Computed values

Zn3MnCr8Se16 in R3m was studied in r²SCAN, where its average QTAIM atomic volume of Zn equals 15.1 Å^3, its average QTAIM atomic volume of Mn equals 15.1 Å^3, its average QTAIM atomic volume of Cr equals 10.7 Å^3 and its average QTAIM atomic volume of Se equals 27.8 Å^3.
Within r2SCAN+rVV10, Ba5GeO4Br6 in C2/c is found to have an O 2p PDOS per atom integrated over occupied states of 5.2, a VBM-referenced center of mass of the occupied O 2p partial DOS of -1.30 eV, a Br 4p PDOS per atom integrated over occupied states of 5.8 and a VBM-referenced center of mass of the occupied Br 4p partial DOS of -1.28 eV.